{"compound": "TaWMo", "space_group": "I4mm", "system": "(100) surface plane, t_film = 9.5 Å", "method": "LDA", "vacuum work function [eV]": 4.47}